Simulation summary

| crystal | space group | case | theory | remark | result |
|---|---|---|---|---|---|
| wurtzite GaN | P63mc | Cd on Ga's site next to S on N's site, charge 0, Cs symmetry, local vibrational mode: the 2nd highest of 3, in a phonon gap | r2SCAN | - | fraction of the mode's kinetic energy localized on the defect's S atom 0.75; fractional contribution to the mode kinetic energy from a Ga neighbour 2.23 Å away from the S of the defect 0.10; kinetic energy fraction of the mode localized on the larger contributor of the 2 Ga neighbors at 2.21 Å from the defect S 0.07; kinetic energy fraction of the mode localized on the smaller contributor of the 2 Ga neighbors at 2.21 Å from the defect S 0.03; angle of the mode eigenvector to the crystallographic c axis at the defect's sulfur atom 25 degrees |
| bixbyite yttrium(III) oxide | - | pair made of an oxygen monovacancy and hydrogen in an interstitial position (V<sub>O</sub>–H<sub>i</sub>), charge -1, C1 symmetry, local vibrational mode: the 2nd highest of 3 | r2SCAN | - | fraction of the mode's kinetic energy localized on the defect's H atom 0.97; angle between ⟨110⟩ and the displacement of the defect H atom 4 degrees |
| 2H-WSe2 | P63/mmc | N on Se's site, 2H polytype, at the measured lattice, charge 0, C3v symmetry, local vibrational mode: the highest of 3 | r2SCAN | - | fraction of the mode's kinetic energy localized on the defect's N atom 0.94; angle of the mode eigenvector to the crystallographic c axis at the defect's nitrogen atom 10 degrees |
| diamond cubic elemental silicon | - | pair made of substitutional boron and manganese in an interstitial position (B<sub>Si</sub>–Mn<sub>i</sub>), charge 0, Cs but nearly C3v symmetry, local vibrational mode: the 2nd highest of 3 | r2SCAN | less sure, as it changed much in a smaller cell | fraction of the mode's kinetic energy localized on the defect's B atom 0.63; fractional contribution to the mode kinetic energy from a Si neighbour 2.13 Å away from the B of the defect 0.15; kinetic energy fraction of the mode localized on the larger contributor of the 2 Si neighbors at 2.15 Å from the defect B 0.06; kinetic energy fraction of the mode localized on the smaller contributor of the 2 Si neighbors at 2.15 Å from the defect B 0.05; angle between ⟨111⟩ and the displacement of the defect B atom 23 degrees |
| zinc-blende indium monophosphide | - | pair made of beryllium at the indium position and a phosphorus-on-indium antisite defect (Be<sub>In</sub>–P<sub>In</sub>), charge 0, Cs symmetry, local vibrational mode: the 13th highest of 13 found about its light atoms, mainly a stretch of P-P, in a phonon gap | r2SCAN | further local modes may be missing | fraction of the mode's kinetic energy localized on the defect's P atom 0.29; fraction of the mode's kinetic energy on one P atom 2.71 Å from the defect P atom 0.22; fraction of the mode's kinetic energy on one P atom 2.31 Å from the defect P atom 0.10; modal KE fraction (nearby In, higher value of 2) 0.06; fraction of the mode's kinetic energy on one P atom 2.28 Å from the defect P (larger fraction of 2 such atoms) 0.05; fraction of the mode's kinetic energy on a P atom 2.28 Å from the defect P (smaller fraction of 2 such atoms) 0.03 |
| theta-aluminium oxide | C2/m | pair made of magnesium at the aluminum position and hydrogen in an interstitial position (Mg<sub>Al</sub>–H<sub>i</sub>), charge 0, C1 symmetry, local vibrational mode: the highest of 2, mainly a stretch of O-H | r2SCAN | - | fraction of the mode's kinetic energy localized on the defect's H atom 0.94; fractional contribution to the kinetic energy of the mode from one oxygen atom located 0.99 Å from the defect hydrogen 0.06 |
| hexagonal germanium oxide | - | phosphorus at the germanium position (P<sub>Ge</sub>), charge +1, C2 symmetry, local vibrational mode: the 2nd highest of 9, mainly a stretch of O-P | r2SCAN | - | highest single-atom kinetic energy fraction of the mode among 3 O neighbors at 1.54 Å from the defect P atom 0.36; fraction of the mode's kinetic energy localized on the defect's P atom 0.30; kinetic energy distribution (KED) fraction for the 2nd most contributing of 3 O atoms located 1.54 Å from the defect P 0.17; proportion of the vibrational mode's kinetic energy carried by an O neighbour 1.54 Å away from the P of the defect (3rd greatest share of 3 such neighbours) 0.04; angle of the mode eigenvector to the crystallographic c axis at the defect's phosphorus atom 59 degrees |
| zinc-blende gallium monoarsenide | F-43m | pair made of beryllium at the gallium position and sulfur at the arsenic position (Be<sub>Ga</sub>–S<sub>As</sub>), charge 0, C3v symmetry, local vibrational mode: the highest of 2, 2-fold degenerate | r2SCAN | - | fraction of the mode's kinetic energy localized on the defect's Be atom 0.93 |
| rock-salt magnesium monoxide | - | pair made of nitrogen at the oxygen position and titanium at the magnesium position (N<sub>O</sub>–Ti<sub>Mg</sub>), charge +1, C4v symmetry, local vibrational mode: the only one, mainly a stretch of Ti-N | r2SCAN | - | fraction of the mode's kinetic energy localized on the defect's N atom 0.74; fractional contribution to the mode kinetic energy from a Ti neighbour 1.81 Å away from the N of the defect 0.14; angle between ⟨100⟩ and the displacement of the defect N atom 0 degrees |
| 2H-aluminium nitride | - | pair made of carbon at the nitrogen position and sulfur at the nitrogen position (C<sub>N</sub>–S<sub>N</sub>), charge +1, Cs symmetry, local vibrational mode: the only one, in a phonon gap | r2SCAN | - | fraction of the mode's kinetic energy localized on the defect's C atom 0.36; highest single-atom kinetic energy fraction of the mode among 3 Al neighbors at 1.93 Å from the defect C atom 0.09; fractional contribution to the kinetic energy of the mode from one aluminum atom located 2.02 Å from the defect carbon 0.05; kinetic energy distribution (KED) fraction for the 2nd most contributing of 3 Al atoms located 1.93 Å from the defect C 0.03; proportion of the vibrational mode's kinetic energy carried by an Al neighbour 1.93 Å away from the C of the defect (3rd greatest share of 3 such neighbours) 0.02; angle of the mode eigenvector to the crystallographic c axis at the defect's carbon atom 20 degrees |
| zinc-blende gallium monophosphide | - | pair made of nitrogen at the phosphorus position and hydrogen in an interstitial position (N<sub>P</sub>–H<sub>i</sub>), charge -1, C2v symmetry, local vibrational mode: the 5th highest of 6 | r2SCAN | the cell may be too small | fraction of the mode's kinetic energy localized on the defect's N atom 0.89; fraction of the mode's kinetic energy localized on the defect's H atom 0.03; angle between ⟨100⟩ and the displacement of the defect N atom 0 degrees |
| bixbyite indium sesquioxide | Ia-3 | pair made of aluminum at the indium position and nitrogen at the oxygen position (Al<sub>In</sub>–N<sub>O</sub>), charge +2, C1 symmetry, local vibrational mode: the 3rd highest of 3 found about its light atoms, in a phonon gap | r2SCAN | - | fractional contribution to the kinetic energy of the mode from one oxygen atom located 1.38 Å from the defect nitrogen 0.03; fractional contribution to the kinetic energy of the mode from one oxygen atom located 1.96 Å from the defect aluminum 0.03 |
| sphalerite zinc monoselenide | - | pair made of indium at the zinc position and lithium at the zinc position (In<sub>Zn</sub>–Li<sub>Zn</sub>), charge 0, Cs symmetry, local vibrational mode: the highest of 3 | r2SCAN | - | fraction of the mode's kinetic energy localized on the defect's Li atom 0.94; fractional contribution to the mode kinetic energy from a Se neighbour 2.45 Å away from the Li of the defect 0.03; angle between ⟨111⟩ and the displacement of the defect Li atom 25 degrees |
| 4H-SiC | P63mc | B on Si's site next to P on Si's site, 4H polytype, charge 0, Cs symmetry, local vibrational mode: the 2nd highest of 3 found about its light atoms, in a phonon gap | r2SCAN | the defect has a further local mode, which wasn't calculated | kinetic energy fraction of the mode localized on the larger contributor of the 2 C neighbors at 1.76 Å from the defect B 0.24; fraction of the mode's kinetic energy localized on the defect's B atom 0.20; fractional contribution to the mode kinetic energy from a C neighbour 1.74 Å away from the B of the defect 0.20; kinetic energy fraction of the mode localized on the smaller contributor of the 2 C neighbors at 1.76 Å from the defect B 0.13 |
| zinc-blende GaSb | F-43m | O on Sb's site, charge +1, C3v symmetry, local vibrational mode: the highest of 3, 2-fold degenerate | r2SCAN | - | fraction of the mode's kinetic energy localized on the defect's O atom 0.92; fraction of the mode's kinetic energy on a Ga atom 2.03 Å from the defect's O atom (largest fraction among 3 such atoms) 0.02; 2nd highest kinetic energy distribution (KED) fraction among the 3 gallium atoms 2.03 Å from the defect's oxygen 0.02; kinetic energy fraction of the mode localised on the 3rd largest contributor of the 3 Ga neighbours at 2.03 Å from the defect O 0.02 |
| 2H-WS2 | P63/mmc | C on S's site next to C on S's site, 2H polytype, at the measured lattice, charge 0, D3h symmetry, local vibrational mode: the 3rd highest of 5, shared by the defect's C and C, 2-fold degenerate | r2SCAN | - | mode kinetic energy fraction on one of the two defect C atoms 0.50; fraction of the mode's kinetic energy on the other of the two defect C atoms 0.49 |